DFT results

## W3Au (Pm-3n)
HISS results
average DOS within approximately ±0.4 eV of the Fermi level: 0.502 states/eV per atom

## ordered Si0.5Ge0.5 (P21), m/n superlattice, m = 2, n = 2
HSE06 results
volume per atom: 19.3 Å^3/atom

## NaCdInS3 (Cm)
HSE06 results
volume per atom: 26.5 Å^3/atom

## Au2MnRhS4 (P2/c), m/n superlattice, m = 2, n = 2
MACE-MPA-0 (machine-learned potential) results
bulk modulus: 62 GPa